Computed values

MACE-MPA-0 (machine-learned potential) run on hexagonal nickel tin antimonide (Ni2SnSb) in P-6m2, #187, -1.2% biaxial strain in the (0001) plane finished: energy relative to the unstrained structure = 3.262 meV atom⁻¹, mean biaxial stress (tension positive) = -2.486 GPa
PET-OMat-S+D3(BJ) (machine-learned potential) run on rhombohedral ordered Cd0.75Zn0.25S0.25Te0.75 in R3m, #160, -3% biaxial strain in the (11-20) plane finished: energy relative to the unstrained structure = 12.37 meV atom⁻¹, mean biaxial stress (tension positive) = -2.166 GPa
r2SCAN run on trigonal GeSi10C in P3m1, #156, +0.75% biaxial strain in the (11-20) plane finished: energy relative to the unstrained structure = 1.298 meV atom⁻¹, mean biaxial stress (tension positive) = 1.565 GPa
vdW-DF-C09 run on orthorhombic ordered Si0.5Sn0.5 in Pmma, #51, +3.6% biaxial strain in the (001) plane, other dimensions held finished: energy relative to the unstrained structure = 25.17 meV atom⁻¹, mean biaxial stress (tension positive) = 3.864 GPa